Within DFT (r2SCAN), TiNbMoCo (F-43m) (remark: doubtful) is found to have a largest single-site spin moment (m_max) of 0.965 μB.

Within PET-OMat-S (machine-learned potential), SrNi2Zn3 (P6/mmm, no. 191) is found to have a modulus of rigidity (Hill average) of 36.14 GPa, a Hill Young's modulus EH of 93.84 GPa, an elastic constant C11 of 110.9 GPa, an elastic constant C12 of 44.93 GPa, an elastic constant C13 of 65.59 GPa and an elastic constant C33 of 137.2 GPa.